Calculated properties

compound, symmetry, method, remark, formation energy [eV per atom], experiment
trigonal Zn₂LaS₃, P-3m1, PET-OMat-S (machine-learned potential), doubtful: it relaxed to a cell whose proportions differ from the given one's by over 8%, -0.95, -
tetragonal Mg₃AuAg₂, P4/mmm, r2SCAN, -, -0.35, -
BeZn3Cd2S4Se2, P1, PBEsol, -, -0.75, -
monoclinic Cs₂Ti₂O₅ (cesium dititanate), C2/m, SevenNet-0 (machine-learned potential), -, -2.71, -
monoclinic In₃CrNi₂O₆, C2/m, PBEsol, -, -1.06, -
rhombohedral SrCaNI, R-3m, revTPSS, -, -1.24, -
monoclinic In₄NAs₃, Cm, SG4, -, 0.01, -
tetragonal Mg₃ZnSe₄, I-42m, r2SCAN, -, -1.30, -
rhombohedral ScAuO₂, R-3m, rev-vdW-DF2, doubtful: it includes the strain energy of another functional's geometry, -2.39, -
hexagonal ZrNb₅N₆, P-6m2, MACE-MPA-0 (machine-learned potential), -, -1.21, -
tetragonal LaAs₂O₄I, P4/mmm, HSE06, doubtful: it includes the strain energy of another functional's geometry, -1.58, -
hexagonal ScZrNi₄Ga₂, P-6m2, r²SCAN+rVV10, -, -0.60, -
TaGe2, P4/nmm, PBEsol, -, -0.22, -
Co4HfTaSi4, Cmmm, HSE06, -, -0.48, -
hexagonal Mg₃Pt₂AuGa₃, P-62m, LDA, doubtful: it includes the strain energy of another functional's geometry, -0.60, -
MgCu3B, P63/mmc, r2SCAN, -, 0.09, -
hexagonal GaP (gallium phosphide), P-6m2, HSE06, doubtful: it includes the strain energy of another functional's geometry, 0.16, GaP (F-43m): formation enthalpy = -101 kJ/mol
Ba2TiZrO6, Amm2, LDA, doubtful: it includes the strain energy of another functional's geometry, -3.57, -
HgAlSBr, P3m1, r2SCAN, doubtful: it includes the strain energy of another functional's geometry, -0.95, -
Sr2MgS3, P-3m1, RPA@r²SCAN, -, -2.24, -
rhombohedral HfMnCu₃Zn, R3m, vdW-DF2, not the ground state, 0.01, -
Ti2ZrSnS8, Cm, rVV10, -, -1.20, -
Zr2Nb2AlGa, Cmcm, PET-MAD-S 1.6 (machine-learned potential), -, -0.42, -
monoclinic Ca₂MnNi₂, C2/m, PBEsol, -, 0.01, -
tetragonal CaZnO₂, P-4m2, PBEsol, -, -2.12, -
orthorhombic Ti₂MoAl₂, Amm2, optB88-vdW, doubtful: it includes the strain energy of another functional's geometry, -0.25, -
Si5C3, I-42m, PET-OMat-S+D3(BJ) (machine-learned potential), -, 0.03, -
monoclinic Rb₂ThPbSeS₃, Pm, r²SCAN+SOC, -, -1.59, -
Ta2RuRh, Fm-3m, MS-PBEl, -, -0.26, -
tetragonal Zr₂FeIn, P4/mmm, AM05, doubtful: it relaxed to a cell whose proportions differ from the given one's by over 8%, -0.25, -
tetragonal Ag₂CuIn, I4/mmm, PBEsol, -, 0.01, -
rhombohedral Cd₆HgSe₃Te₄, R3m, LDA, doubtful: it includes the strain energy of another functional's geometry, -0.37, -